First-principles data

interstitial H in amorphous In-Ga oxide (In:Ga = 1:5), 180-atom sample no. 2, Fermi level at the conduction band minimum, against ½H2 / HSE06 (remark: a learned potential made the glass; not checked against measurements) / formation energy at the most stable site in charge state +1: -0.46 eV / defect formation energy at the lowest-energy site (q = -1, only the hydride counted for q = -1): 0.38 eV